r²SCAN gives MnCu4O2 (R-3, No. 148) (remark: the magnetic order is undecided) a magnetic moment of 0.0 μ_B/atom.

r²SCAN+rVV10 predicts that Cd14SiTe16 (I-42m, No. 121) has a magnetic moment of 0.0 μ_B/atom.

r²SCAN+rVV10 gives FeW4(N2)2(N3)22Br (P1, No. 1) a mean atomic volume of 14 A^3/atom.

r²SCAN gives NaTi2(AsO4)3 (R-3c) a mass per unit volume of 3.52 g/cm^3, a decomposition energy ΔE_d (compound minus competing phases) of -12 meV atom⁻¹ and an atomization energy per atom of 5.05 eV atom⁻¹.